PBE predicts that the gallium aluminum nitride Ga3AlN4 (P3m1) (+1% (0001) biaxial strain) has an effective mass of electrons of 0.18 mₑ.

PBEsol gives ordered chalcopyrite zinc tin diphosphide (+0.8% (100) biaxial strain) an effective mass of electrons of 0.06 mₑ.

PBEsol+D3(BJ) predicts that Na3SbS4 (I-43m) (at 1 GPa) has an effective mass of electrons of 0.72 mₑ.

AM05 gives TlPbI2Br (P2_1/m) an effective mass of electrons of 0.31 mₑ.

LDA gives SnGe4Si7 (Cm) (+0.75% uniaxial strain along [010]) (remark: doubtful) an effective mass of electrons of 0.29 mₑ.

PBEsol predicts that Ga2AlPAs2 (I-4m2) has an effective mass of electrons of 0.08 mₑ.

PBEsol gives YBi2O4Cl (P4/mmm) (uniaxially strained by +2.25% along [001], zero transverse strain) an effective mass of electrons of 0.24 mₑ.

r2SCAN predicts that the calcium indium oxide Ca2In2O5 (Ima2) has an effective mass of electrons of 0.35 mₑ.

GFN1-xTB (tight binding) predicts that W2Mo2S3Se5 (P3m1) has an effective mass of electrons of 0.96 mₑ.

r2SCAN gives KLaHfTiO6 (F-43m) (under 6 GPa) (remark: doubtful) an effective mass of electrons of 0.64 mₑ.

r2SCAN gives α-elemental boron (remark: doubtful) an effective mass of electrons of 0.74 mₑ. In experiments on B (β-rhombohedral, R-3m), the electron mass is 4.5 m_e.

r2SCAN+D3(BJ)-ATM predicts that ScGaGeSiO7 (P1) (-3% (001) biaxial strain) has an effective mass of electrons of 0.49 mₑ.

PBE gives LaSiGeTaO8 (I-4m2) (-0.75% (100) biaxial strain) (remark: doubtful) an effective mass of electrons of 2.27 mₑ.

LDA predicts that the indium aluminum antimonide InAl2Sb3 (P3m1) (under 4.5 GPa) has an effective mass of electrons of 0.32 mₑ.

PBE predicts that ZrSi7C8 (P3m1) has an effective mass of electrons of 0.34 mₑ.

PBE gives the barium yttrium copper sulfide Ba2YCu5S6 (C2/m) (-1.5% (100) biaxial strain) an effective mass of electrons of 0.57 mₑ.